Compound; Space group; Functional; Electron effective mass [m_e]
rhombohedral Li₃Ho₃ZrS₈; R-3m, #166; r²SCAN; 0.67